crystal  space group  functional  result
orthorhombic ZrY₃N₄  Cmmm, #65  DFT (r2SCAN)  interband ε2 (0.5 eV) 0.21; interband ε2 (0.75 eV) 0.08; interband ε2 (1 eV) 2.4; interband ε2 (1.25 eV) 0.73; interband ε2 (1.5 eV) 0.34; interband ε2 (2 eV) 0.16
hexagonal Y₄N₃S  P6₃/mmc, #194  DFT (r2SCAN)  interband ε2 (3 eV) 1.2; interband ε2 (5 eV) 5.0
TaWAl6  P4/mmm  DFT (r2SCAN)  interband ε2 (0.5 eV) 43; interband ε2 (0.75 eV) 19; interband ε2 (1 eV) 12; interband ε2 (1.25 eV) 8.6; interband ε2 (1.5 eV) 8.6; interband ε2 (2 eV) 26
monoclinic PdLaGe₃  P2/m, #10  DFT (r2SCAN)  interband ε2 (3 eV) 15; interband ε2 (5 eV) 8.8
tetragonal Al₅RhSc  P4/mmm, #123  DFT (r2SCAN)  interband ε2 (0.5 eV) 26; interband ε2 (0.75 eV) 22; interband ε2 (1 eV) 16; interband ε2 (1.25 eV) 15; interband ε2 (1.5 eV) 22; interband ε2 (2 eV) 22
Rh3H8  Pm-3m  DFT (r2SCAN)  interband ε2 (3 eV) 5.3; interband ε2 (5 eV) 6.2
BaAg2ZnAl  Imm2  DFT (r2SCAN)  interband ε2 (3 eV) 4.9; interband ε2 (5 eV) 4.8
orthorhombic Rh₃ZrCa₂  Cmmm, #65  DFT (r2SCAN)  interband ε2 (0.5 eV) 45; interband ε2 (0.75 eV) 36; interband ε2 (1 eV) 32; interband ε2 (1.25 eV) 23; interband ε2 (1.5 eV) 16; interband ε2 (2 eV) 11
triclinic W₅Nb₂Ta₄  P1̄, #2  DFT (r2SCAN)  interband ε2 (3 eV) 19; interband ε2 (5 eV) 19
hexagonal Bi₂FeHo₆  P6̄2m, #189  r²SCAN+rVV10  interband ε2 (3 eV) 13; interband ε2 (5 eV) 8.0
orthorhombic Zn₂Au₃La  Cmcm, #63  DFT (r2SCAN)  interband ε2 (3 eV) 9.6; interband ε2 (5 eV) 6.5
Ba2AgZn3Sn4  P-4m2  DFT (r2SCAN)  interband ε2 (3 eV) 16; interband ε2 (5 eV) 5.6
tetragonal Co₂HoGe₂  I4/mmm, #139  DFT (r2SCAN)  interband ε2 (0.5 eV) 57; interband ε2 (0.75 eV) 30; interband ε2 (1 eV) 23; interband ε2 (1.25 eV) 18; interband ε2 (1.5 eV) 14; interband ε2 (2 eV) 13
C40 Sn₂Hf  -  DFT (r2SCAN)  interband ε2 (0.5 eV) 45; interband ε2 (0.75 eV) 26; interband ε2 (1 eV) 34; interband ε2 (1.25 eV) 28; interband ε2 (1.5 eV) 29; interband ε2 (2 eV) 25
tetragonal AuPt₄Y₂Si₃  P4̄m2, #115  DFT (r2SCAN)  interband ε2 (0.5 eV) 69; interband ε2 (0.75 eV) 38; interband ε2 (1 eV) 26; interband ε2 (1.25 eV) 22; interband ε2 (1.5 eV) 19; interband ε2 (2 eV) 9.4
Ruddlesden–Popper Mn₂LaSr₂O₇  -  r²SCAN+U  interband ε2 (0.5 eV) 1.9; interband ε2 (0.75 eV) 2.0; interband ε2 (1 eV) 1.6; interband ε2 (1.25 eV) 1.3; interband ε2 (1.5 eV) 1.4; interband ε2 (2 eV) 1.5
Ca3Bi2O  Cmcm  r²SCAN+rVV10  interband ε2 (3 eV) 7.3; interband ε2 (5 eV) 7.2
LaYRh2Ge4  Immm  DFT (r2SCAN)  interband ε2 (0.5 eV) 48; interband ε2 (0.75 eV) 36; interband ε2 (1 eV) 27; interband ε2 (1.25 eV) 21; interband ε2 (1.5 eV) 18; interband ε2 (2 eV) 14
Ba2Mg4ZnIn3  P-4m2  DFT (r2SCAN)  interband ε2 (3 eV) 13; interband ε2 (5 eV) 3.3
Y6BSe3S2  C2/m  DFT (r2SCAN)  interband ε2 (3 eV) 3.8; interband ε2 (5 eV) 6.4
monoclinic AlZn₃Mg  P2₁/m, #11  DFT (r2SCAN)  interband ε2 (0.5 eV) 90; interband ε2 (0.75 eV) 78; interband ε2 (1 eV) 69; interband ε2 (1.25 eV) 59; interband ε2 (1.5 eV) 53; interband ε2 (2 eV) 40
tetragonal Zn₃Pd₄La₂Ge  P4̄m2, #115  DFT (r2SCAN)  interband ε2 (0.5 eV) 70; interband ε2 (0.75 eV) 52; interband ε2 (1 eV) 42; interband ε2 (1.25 eV) 30; interband ε2 (1.5 eV) 24; interband ε2 (2 eV) 15
Y3Rh7P4  C2/m  DFT (r2SCAN)  interband ε2 (3 eV) 13; interband ε2 (5 eV) 7.8
orthorhombic Ir₅VTi₆  Cmmm, #65  DFT (r2SCAN)  interband ε2 (0.5 eV) 51; interband ε2 (0.75 eV) 47; interband ε2 (1 eV) 43; interband ε2 (1.25 eV) 39; interband ε2 (1.5 eV) 36; interband ε2 (2 eV) 30
tetragonal Co₄Mn₃As  I4/mmm, #139  DFT (r2SCAN)  interband ε2 (3 eV) 27; interband ε2 (5 eV) 8.0
tetragonal SnNi₂LaAs  P4/nmm, #129  DFT (r2SCAN)  interband ε2 (3 eV) 8.4; interband ε2 (5 eV) 9.2
tetragonal Sn₂ZnY  P4/mmm, #123  DFT (r2SCAN)  interband ε2 (3 eV) 12; interband ε2 (5 eV) 7.2
monoclinic Zr₆HfSc₂  C2/m, #12  DFT (r2SCAN)  interband ε2 (3 eV) 14; interband ε2 (5 eV) 7.0
ScAg3Zn8  P3m1  DFT (r2SCAN)  interband ε2 (0.5 eV) 113; interband ε2 (0.75 eV) 51; interband ε2 (1 eV) 60; interband ε2 (1.25 eV) 39; interband ε2 (1.5 eV) 34; interband ε2 (2 eV) 23
orthorhombic Au₆Pd₅Mg  Cmmm, #65  DFT (r2SCAN)  interband ε2 (0.5 eV) 68; interband ε2 (0.75 eV) 26; interband ε2 (1 eV) 22; interband ε2 (1.25 eV) 22; interband ε2 (1.5 eV) 21; interband ε2 (2 eV) 14
HfTi4N4  I4/m  DFT (r2SCAN)  interband ε2 (3 eV) 7.7; interband ε2 (5 eV) 5.8
orthorhombic Pt₂Ca₂Sr  Cmc2₁, #36  DFT (r2SCAN)  interband ε2 (0.5 eV) 63; interband ε2 (0.75 eV) 43; interband ε2 (1 eV) 27; interband ε2 (1.25 eV) 24; interband ε2 (1.5 eV) 13; interband ε2 (2 eV) 12